Calculated properties

When NiTa2Se6 [C2/m] is calculated with r2SCAN, the theoretical band gap E_g is 0.00 eV.
When HfZrS3 [C2/m] (+2.4% uniaxial strain along [100]) is calculated with MS1, the near-Fermi-level density of states (DOS, window half-width ≈ 0.2 eV) is 0.450 states/eV per atom.
We ran LDA on HfMnC [P-62m] (-1.6% biaxial strain in the (0001) plane) and found that its theoretical band gap E_g is 0.00 eV.
When Pb2Hg3S4Se [Imm2] is calculated with MACE-MPA-0 (machine-learned potential), the V/N is 31.4 Å^3/atom.
We ran AM05 on AlYMg2 [Fm-3m] and found that its near-Fermi-level density of states (DOS, window half-width ≈ 0.2 eV) is 0.430 states/eV per atom and its mean Fermi velocity ⟨v_F⟩ is 5.704 10⁵ m/s.
We ran GLLB-SC on BeHg3S4 [I-42m] and found that its theoretical band gap E_g is 1.29 eV.
When ZrTa3Si2 [Fmm2] is calculated with MACE-MPA-0 (machine-learned potential), the formation energy per atom is -0.60 eV per atom.
When 1T-titanium(IV) selenide [P-3m1] (relaxed at 4 GPa from the octahedral 1T polytype) is calculated with LDA (remark: doubtful: it includes the strain energy of another functional's geometry), the enthalpy relative to the R-3m phase is -82.88 meV/atom.
We ran HSE06+D3 on Hf2Pt3SSe9 [Cm] and found that its theoretical direct gap E_g,dir is 1.350 eV.
We ran r2SCAN on PbZrP2O8 [C2/m] (keeping the BaZrP2O8 lattice) (remark: doubtful) and found that its electron effective mass is 1.38 m₀.
When Y2LuScS6 [C2/m] is calculated with WC, the reciprocal of the direction-averaged inverse hole effective mass is 0.626 m₀.
When POCl3 [Pmn21] is calculated with GW (G₀W₀@HSE06), the theoretical direct gap E_g,dir is 8.950 eV and the optical transition energy (median) is 14.78 eV.